Within LAK on r²SCAN geometries, a Zn atom (bonded to 4 O; 2.41 Å from the defect) at an O vacancy holding one H (charge +1; as H on metal; the missing O was bonded to 1 In, 1 Ga and 1 Zn; nearest metals Ga at 1.7 Å, In at 2.3 Å, Zn at 2.4 Å, In at 3.3 Å and Zn at 3.3 Å) in amorphous InGaZnO_x (In/Ga/Zn molar ratio 2/1/2) (remark: such values missed their lab check; a learned potential made the glass) is found to have a C_Q (e²qQ/h) of ⁶⁷Zn of 23.8 MHz.
Within r²SCAN with semicore states, a Zn atom (bonded to 4 O at 1.93 to 2.00 Å) in amorphous In-Zn oxide (In:Zn = 1:2) (defect-free, quenched sample 4) (remark: such values missed their lab check; a learned potential made the glass) is found to have a C_Q (e²qQ/h) of ⁶⁷Zn of -13.8 MHz.
Within r2SCAN meta-GGA, a Zn atom (bonded to 4 O; 3.09 Å from the defect) at an O vacancy holding one H (charge -1; as H on metal; the missing O was bonded to 1 Ga and 3 Zn; nearest metals Ga at 1.7 Å, Zn at 1.8 Å, Zn at 2.3 Å, Zn at 2.6 Å and Zn at 3.1 Å) in amorphous GaZnO_x (Ga/Zn = 1/5) (remark: such values missed their lab check; a learned potential made the glass; it may ionize in a larger cell; metals trap two of the electrons, and in HSE06 such forms are almost never as stable as charge +1) is found to have a C_Q (e²qQ/h) of ⁶⁷Zn of 18.3 MHz and an EFG tensor asymmetry of 0.85.
Within r2SCAN meta-GGA, a Zn atom (bonded to 4 O; 3.15 Å from the defect) at interstitial H (charge +1; as a hydroxyl; nearest metals Zn at 2.4 Å, Zn at 2.4 Å, Zn at 2.5 Å, In at 2.8 Å and Ga at 2.8 Å) in amorphous In-Ga-Zn oxide (In:Ga:Zn = 1:3:6) (remark: such values missed their lab check; a learned potential made the glass; includes a lasting rearrangement of the glass) is found to have a C_Q (e²qQ/h) of ⁶⁷Zn of 8.6 MHz and an EFG tensor asymmetry of 0.50.